Computed values

When an Al₂KCsSi₂(001) slab (space group P4mm) is calculated with r²SCAN, the surface energy σ is 0.05 J m-2.
When the (10-17) surface of LaScO3 (space group R3c) is calculated with r²SCAN, the surface energy σ is 1.45 J m-2.
When a La₂BaO₄(101̄2) slab (space group P6₃mc) is calculated with r2SCAN+rVV10, the surface energy σ is 1.06 J m-2.
We ran r²SCAN on a TaTi₂C₂N(101̄8) slab (space group P6₃/mmc) and found that its surface energy σ is 2.65 J m-2.
When the (021) surface of Sc2FeRu2Al (space group Cmcm) is calculated with r²SCAN, the surface energy σ is 2.02 J m-2.
When a Ru₄WSc₂Lu(211) slab (space group Fd3̄m) is calculated with r²SCAN, the surface energy σ is 2.44 J m-2.
We ran r2SCAN+rVV10 on a Pd₃CuCsSe₄(011̄1) slab (space group P3m1) (remark: may be polar) and found that its surface energy σ is 0.52 J m-2.
We ran r²SCAN on the (001) surface of Pt6ZnAl (space group P4/mmm) and found that its surface energy σ is 1.88 J m-2.
We ran r²SCAN on a Pt₂W₂C(011̄3) slab (space group P3̄m1) and found that its surface energy σ is 1.57 J m-2.
We ran r²SCAN on the (110) surface of Y5Ir4Ge10 (space group P4/mbm) and found that its surface energy σ is 1.29 J m-2.
When the (11-20) surface of Cs3K3Ge4O (space group P63mc) is calculated with r²SCAN, the surface energy σ is 0.21 J m-2.
When a Ta₂O₅(311) slab (space group C2/m) is calculated with r²SCAN, the surface energy σ is 0.82 J m-2.